First-principles data

amorphous In-Ga-Zn oxide (In:Ga:Zn = 1:4:1), Zn atom (bonded to 4 O at 1.93 to 2.15 Å), defect-free, quenched sample 3 | r2SCAN meta-GGA (remark: such values missed their lab check; a learned potential made the glass) | ⁶⁷Zn NQCC (C_Q) 29.9 MHz | quadrupolar asymmetry 0.50
clean (0001) face of Al2O3 in the alpha phase, C atom (bonded to 3 H and N; one of 4 alike) of intact adsorbed SiH2(NMe2)2, surface coverage 0.73 nm⁻² | PBEsol ΔSCF on r2SCAN+rVV10 geometries (remark: not checked against measurements; partly dissociated, with a bond stretched by over 18%; a bond of the surface opens) | core-level C 1s binding-energy shift (relative to C bonded to 3 H and N in gaseous SiH2(NMe2)2) -0.52 eV
cubic Y2O3 in No. 206, Ca substituting for Y, charge 0, spin 1/2, on the Y site with 6 O at a mean 2.28 Å, about C1 symmetry, nucleus: Ca with 6 O at 2.29 to 2.52 Å, part of the defect, 2.52 Å from the atom with the most spin | DD-PBE0 on HSE06 geometries (remark: a lower, rearranged state exists; the isotropic part lacks core polarization) | a_iso for calcium-43 0.89 MHz | anisotropic ⁴³Ca hyperfine constant b (A∥ = a + 2b) -0.68 MHz
beta-Si3N4, P substituting for Si neighboring P substituting for Si, spin-polarized, total moment 1 μB at charge state +1 and 0 μB at charge state 0, not the lowest-energy structure but a metastable one at charge state +1 | HSE06 hybrid DFT (remark: it has rearranged away from the named sites; one charge is never the lowest (negative U)) | mass-weighted displacement ΔQ between charge states +1 and 0 2.18 amu^½ Å | largest single-atom relaxation between charge states +1 and 0 0.36 Å
Mo2C in No. 60, Cd substituting for C | RPBE on r2SCAN geometries (remark: not checked against measurements) | dissolution energy of Cd with bulk Cd and diamond as reference states 7.91 eV
non-crystalline In–Ga–Zn oxide with [In]:[Ga]:[Zn] = 4:1:1, O atom (bonded to 3 In and 1 Zn; 2.83 Å from the defect) at an O vacancy (charge 0; the missing O was bonded to 2 In, 1 Ga and 1 Zn; nearest metals Zn at 1.7 Å, Ga at 1.7 Å, In at 2.4 Å, In at 2.4 Å and Ga at 3.3 Å) | r2SCAN meta-GGA (remark: not checked against measurements; a learned potential made the glass; with the core hole its sign may differ) | O 1s binding energy shift without final-state effects, relative to the O average in the defect-free film -0.14 eV | initial-state O 1s core-level shift (CLS) from the same atom's binding energy in the pristine structure 0.04 eV
gaseous Ru(acac)3, name: tris(acetylacetonato)ruthenium | G0W0@ωB97X-D3(BJ)//ωB97X-D3(BJ) (remark: not checked against measurements) | IE of occupied level 31, numbered from the top with degenerate levels merged 19.0 eV | IE of occupied level 32, numbered from the top with degenerate levels merged 22.3 eV | IE of occupied level 33, numbered from the top with degenerate levels merged 23.7 eV | IE of occupied level 34, numbered from the top with degenerate levels merged 24.3 eV | IE of occupied level 35, numbered from the top with degenerate levels merged 31.1 eV
amorphous oxide of In and Ga in the atomic ratio 2:1, In atom (bonded to 6 O at 2.05 to 2.54 Å), undefected host, quenched structure no. 3 | HSE06 on r2SCAN geometries (remark: such values missed their lab check, which had only other elements; a learned potential made the glass) | C_Q(¹¹⁵In) -248 MHz
amorphous oxide of In and Zn in the atomic ratio 2:1, O atom (bonded to 3 In and 1 Zn; 3.25 Å from the defect) at an O vacancy (charge 0; the missing O was bonded to 4 In; nearest metals In at 1.7 Å, In at 2.4 Å, In at 2.5 Å, In at 2.8 Å and Zn at 3.7 Å) | r2SCAN meta-GGA (remark: such values missed their lab check; a learned potential made the glass; includes a lasting rearrangement of the glass) | ¹⁷O QCC (C_Q) 1.44 MHz | quadrupolar asymmetry 0.58
clean (111) surface of copper, C atom (in C5H4; bonded to 2 C, and to 2 Cu of the surface) of the adsorbed product of the step C5H5* → C5H4* + H* (earlier: Cp is adsorbed alone), surface coverage 1.14 nm⁻² | r2SCAN ΔSCF on r2SCAN+rVV10 geometries (remark: not checked against measurements; the product may have lower forms) | core-level C 1s binding-energy shift (relative to C bonded to H and 2 C in gaseous CpH, C-C 1.35 to 1.46 Å, after adding the adsorbate-free surface's work function) -2.39 eV | initial-state part of the C 1s shift (relative to C bonded to H and 2 C in gaseous CpH, C-C 1.35 to 1.46 Å, after adding the adsorbate-free surface's work function) 1.19 eV | final-state (screening) part of the C 1s shift (relative to C bonded to H and 2 C in gaseous CpH, C-C 1.35 to 1.46 Å, after adding the adsorbate-free surface's work function) -3.58 eV
zinc-doped Hf0.5Zr0.5O2, antipolar orthorhombic phase (Pbca), 3.12% of cation sites doped, 1.56% of oxygen sites vacant as compensation, epitaxially strained to the (001) plane of the polar phase at -2% biaxial strain, in its own lowest-energy orientation, single Zr16Hf15ZnO63 SQS | DFT-LDA (remark: not checked against measurements) | pseudocubic lattice parameter, shortest axis 4.895 Å | intermediate pseudocubic lattice constant 5.086 Å | pseudocubic long-axis length 5.196 Å
the reaction CH3CH(CH3)OH* → CH3CH(CH3)O* + H* on Ru(0001) precovered with 1.3 PhEt per nm², 1.59 nm² cell, PhEt: ethylbenzene | RPBE//rev-vdW-DF2 (remark: any barrier to entering the layer is left out) | transition-state energy relative to the gas-phase reactant 0.90 eV
clean (111) surface of iridium, surface Ir atom (bonded to 9 Ir, and to O of the adsorbate; 0.1 Å above the adsorbate-free surface's top heavy atom; one of 3 alike) beside the adsorbed product of the step OMe* → O* + CH3* (earlier: OMe is adsorbed alone), surface coverage 0.98 nm⁻² | RPBE ΔSCF on r2SCAN+rVV10 geometries (remark: the product may have lower forms) | Ir 4f7/2 binding energy (referenced to the Fermi level, calibrated to one measured line) 60.58 eV | Ir 4f7/2 core-level shift with respect to the substrate line -0.23 eV
reaction Ni(iPr-amd)2* → Ni(CH3CH(CH3)NC(CH2)NCH(CH3)CH3)(iPr-amd)* + H* on Ni/Si-terminated NiSi(111) precovered with 0.6 iPr-amd per nm², 1.54 nm² cell, iPr-amd: N,N'-diisopropylacetamidinate | harmonic transition-state theory on rev-vdW-DF2 (remark: this method missed its lab check on clean surfaces' barriers; may be too fast, as any rise to the separated fragments isn't counted) | log₁₀ of the reaction probability per gas-surface collision at 300 °C, without blocking by the layer -1.8
As-for-Si substitution at an undercoordinated Si site (three Si–N back bonds, one dangling bond) near the interface in SiO2-capped Si3N4, d_int = 6.8 Å (in a-Si3N4, from interface #1) | HSE06 hybrid DFT (remark: one site in one model; not checked against measurements) | passivation reaction energy (negative if exothermic) exchanging atoms with grey As and Si (Fermi level at mid-gap of amorphous Si3N4) 2.77 eV
(CH3)3CNH2 adsorbed on Mo(110) already carrying 5.3 I adatoms per square nanometre, supercell area of 1.12 nm² | r2SCAN+rVV10//rev-vdW-DF2 (remark: the same calculation in rev-vdW-DF2 missed its lab check on clean surfaces) | binding energy to the surface (negative if bound) -0.89 eV | adsorption energy difference from the bare surface (positive if weaker) 0.59 eV
a-InGaZnO4 (cooling rate 270 K/ps), Ga atom (bonded to 4 O; 3.40 Å from the defect) at an O vacancy with one H 4.6 Å away (charge +1; as H on metal; the missing O was bonded to 1 In and 3 Zn; the metals nearest to the vacant site are Zn at 1.9 Å, Zn at 2.3 Å, In at 2.6 Å, Zn at 2.9 Å and Ga at 3.2 Å) | r2SCAN meta-GGA (remark: not checked against measurements; a learned potential made the glass; includes a lasting rearrangement of the glass; without the cell's charged background, about 0.2 eV higher per unit of positive charge; with the core hole its sign may differ) | Ga 1s binding energy shift without final-state effects, relative to the Ga average in the defect-free film -0.52 eV | initial-state Ga 1s core-level shift (CLS) from the same atom's binding energy in the pristine structure -0.43 eV
ordered Ga0.875Al0.125As in No. 216, Bi substituting for Ga, alloy with ordered site occupancy, 4a crystallographic site with 4 adjacent arsenic atoms, 2.46 Å away on average | HSE06 hybrid DFT | ZPL energy for hole capture by the 0 charge state 0.89 eV
zinc-blende BP in F-43m, Cu on B's site, charge -2 | r2SCAN meta-GGA | isotropic on-site force constant of Cu 16.7 eV/Å²
diamond-cubic Ge in No. 227, lattice vacancy neighboring Sb on a lattice site, experimental lattice parameters, q = -2, S = 1/2, approximately Cs symmetry | HSE06 hybrid DFT (remark: probably depends on the cell's size) | total germanium spin population 0.99 electrons | total antimony spin population 0.01 electrons
m-HfO2, Nb substituting for Hf neighboring La substituting for Hf, charge 0, atom: Nb with 7 O at 1.87 to 2.24 Å, part of the defect | r2SCAN meta-GGA | QTAIM atomic charge of Nb in the ground state 2.81 e
clean (11-20) surface of InN, reaction Mg(C5H5)2(g) → MgC5H5* + C5H5* (dissociative adsorption; MgC5H5 goes to the N atom and C5H5 to the In atom) at two top atoms that face each other across a trough (bare In and bare N), 1.40 nm² supercell | transition-state theory on r2SCAN+rVV10 (remark: this method missed its lab check on barriers; a higher saddle may lie on the way; a lower path may exist; the saddle may be that of another motion) | log k (base 10, s⁻¹) referenced to the adsorbed state, T = 400 °C 2.6 | log k (base 10, s⁻¹) referenced to the adsorbed state, T = 550 °C 4.5 | log k (base 10, s⁻¹) referenced to the adsorbed state, T = 700 °C 5.8
lanthanum-doped Hf0.5Zr0.5O2, antipolar orthorhombic phase (Pbca), 12.5% of cation sites doped, 3.12% of oxygen sites vacant as compensation, epitaxially strained to the (001) plane of the polar phase at +2% biaxial strain, in its own lowest-energy orientation, single Hf14Zr14La4O62 SQS | r2SCAN+rVV10 | La effective coordination number 7.0 | average first-shell bond length of La 2.439 Å | Hf effective coordination number 6.5 | average first-shell bond length of Hf 2.139 Å | Zr effective coordination number 6.4 | average first-shell bond length of Zr 2.150 Å
wurtzite GaN in No. 186, Ga vacancy neighboring In substituting for Ga, spin-polarized, total moment 2 μB at charge state -1 and 1 μB at charge state -2, not the lowest-energy structure but a metastable one at charge state -2 | DD-r2SCAN (remark: such values missed their lab check) | Franck–Condon relaxation energy in charge state -1 after a vertical transition from charge state -2 0.58 eV | Huang–Rhys factor in charge state -1, starting from the geometry of charge state -2 13 | effective phonon energy at charge -1, -1/-2 configuration coordinate 37 meV | Franck–Condon relaxation energy in charge state -2 after a vertical transition from charge state -1 0.64 eV | Huang–Rhys factor in charge state -2, starting from the geometry of charge state -1 14 | effective phonon energy at charge -2, -1/-2 configuration coordinate 40 meV